Simulation summary

Calculations on the reaction RuO(C2H4)F3* → RuOF3* + C2H4* on Ru(0001) with rev-vdW-DF2 (remark: this method missed its lab check; only an estimate, as no saddle converged; further bonds break past the saddle) yield a barrier height from the adsorbed reactant to the transition state of 0.43 eV.

Calculations on CH₂CH(C)O* → CHCH(C)O* + H* on Rh(211) with r2SCAN+rVV10//rev-vdW-DF2 (remark: the same calculation in rev-vdW-DF2 missed its lab check; the slab's lower magnetic state isn't used) yield a barrier height from the adsorbed reactant to the transition state of 0.96 eV.

With r2SCAN+rVV10//rev-vdW-DF2, we obtain for the dissociation step HCp(ad) → Cp(ad) + H(ad) on the Al/Rh termination of RhAl(110) (remark: the same calculation in rev-vdW-DF2 missed its lab check) a barrier height from the adsorbed reactant to the transition state of 0.95 eV and a transition-state energy relative to the gas-phase reactant of -0.98 eV.

Calculations on the reaction Al(N(CH3)2)* → Al* + N(CH3)2* on Mo(110) with r2SCAN+rVV10//rev-vdW-DF2 (remark: the same calculation in rev-vdW-DF2 missed its lab check) yield a barrier height from the adsorbed reactant to the transition state of 0.64 eV.

With r2SCAN+rVV10//rev-vdW-DF2, we obtain for the reaction Al(CH3)2(Cp)* → Al(CH3)2* + (Cp)* on Al-terminated Al3Ta(110) (remark: the same calculation in rev-vdW-DF2 missed its lab check; the barrier may be far too high, as the path may not begin at the reactant's lowest pose) a barrier height from the adsorbed reactant to the transition state of 0.46 eV and a transition-state energy relative to the gas-phase reactant of -1.22 eV.

Calculations on the reaction Co(CH3CH(CH3)NCHCNCH(CH3)CH3)(iPr-dad)* → Co(iPr-dad)* + CH3CH(CH3)NCHCNCH(CH3)CH3* on Co/Si-terminated CoSi(100) (iPr-dad: 1,4-diisopropyl-1,4-diazabutadiene) with RPBE//rev-vdW-DF2 (remark: the saddle has no imaginary mode on a rigid slab; close to its periodic image, so may depend on the cell's size; the barrier may be too low, as DFT didn't follow the whole path) yield a barrier height from the adsorbed reactant to the transition state of 0.99 eV.

With r2SCAN+rVV10//rev-vdW-DF2, we obtain for Al(C₂H₅)Cl(ads) → Al(C₂H₅)(ads) + Cl(ads) on IrAl(110) with mixed Al/Ir termination (remark: the same calculation in rev-vdW-DF2 missed its lab check) a barrier height from the adsorbed reactant to the transition state of 0.15 eV.

Calculations on the elementary step SiHOC(CF₃)(CHC(CF₃)(O))* → SiOC(CF₃)(CHC(CF₃)(O))* + H* over the Ir(111) slab with rev-vdW-DF2 (remark: this method missed its lab check) yield a barrier height from the adsorbed reactant to the transition state of 0.39 eV.

Calculations on bond cleavage in Ta(NH₂)Cl₂* yielding Ta(NH)Cl₂* + H* on ε-TaN(101̄1) terminated by N atoms with rev-vdW-DF2 (remark: this method missed its lab check) yield a barrier height from the adsorbed reactant to the transition state of 0.94 eV.

Calculations on *Hf(CH₂) → *Hf + *CH₂ on HfN(100), Hf/N-terminated with RPBE//rev-vdW-DF2 (remark: the program warned about an electronic state) yield a barrier height from the adsorbed reactant to the transition state of 1.93 eV.

With RPBE//rev-vdW-DF2, we obtain for the reaction CH3N(C)CH2CH2N(C)CH3* → CH3N(C)CH2CH2N(C)CH2* + H* on Al/Co-terminated CoAl(110) a barrier height from the adsorbed reactant to the transition state of 1.51 eV.

With RPBE//rev-vdW-DF2, we obtain for splitting of chemisorbed CHNH into adsorbed HCN and a hydrogen adatom on Al-terminated RuAl(100) (remark: a much lower path may exist) a barrier height from the adsorbed reactant to the transition state of 1.83 eV.

With RPBE//rev-vdW-DF2, we obtain for the reaction HCHO* → HCO* + H* on Mo/Si-terminated tetragonal MoSi2(110) a barrier height from the adsorbed reactant to the transition state of 0.59 eV and a transition-state energy relative to the gas-phase reactant of -0.49 eV.

Calculations on CCCH₂CHO(ads) → CH₂CHO(ads) + C2(ads) on W(110) with optB88-vdW//rev-vdW-DF2 (remark: the same calculation in rev-vdW-DF2 missed its lab check) yield a barrier height from the adsorbed reactant to the transition state of 0.69 eV.

Calculations on SiH₃Cl(ads) → SiH₂Cl(ads) + H(ads) on TiSi₂(111) (C54 phase, Si termination, Cl precoverage 10.3 nm⁻²) (periodic surface cell of 1.36 square nanometres) with rev-vdW-DF2 (remark: this method missed its lab check on clean surfaces' barriers; the surface itself rearranges; the layer rearranges into a lower form than its reference; the layer has a lower arrangement that the search missed; counts from the reactant's rearranged layer; the top may be too high, as its layer is in a higher form than the reactant's; may include a further rebuilding of the surface) yield a barrier height from the adsorbed reactant to the transition state of 1.34 eV.

Calculations on splitting of chemisorbed SiI₂OH into adsorbed SiIOH and an iodine adatom on Si-terminated WSi₂(112) with the tetragonal structure with rev-vdW-DF2 (remark: this method missed its lab check; the saddle has no imaginary mode on a rigid slab) yield a barrier height from the adsorbed reactant to the transition state of 0.02 eV.